## α-AlF3(01-12) carrying one AlF3 adspecies, reaction Al(HCOO)* + F* + HCOOH(g) → Al(HCOO)2* + HF(g) at the added Al atom (originally bonded to 5 F), 1.92 nm^2 surface supercell
ωB97M-V//r2SCAN+rVV10 results
remark: not checked against measurements; a state may be metastable
ligand uptake energy (negative = exothermic): -0.88 eV